compound & space group & system & measured & method & theoretical band gap [eV] \\
\hline
tetragonal strontium hafnate & - & under biaxial strain of -1.5% in the (110) plane & unstrained SrHfO3 (cubic perovskite, Pm-3m): band gap 6.1 eV & revTPSS & 4.19 \\
monoclinic Cl₂Cs₂F₄Ti & C2/m, No. 12 & (001) in-plane biaxial strain of +1.6%, no out-of-plane cell relaxation & - & DSH & 8.20 \\
tetragonal Ba₂KOP & P4/mmm, No. 123 & - & - & PBEsol0 & 1.74 \\
tetragonal As₄BeHgPb₂ & I4̄2m, No. 121 & - & - & HSEsol & 0.00 \\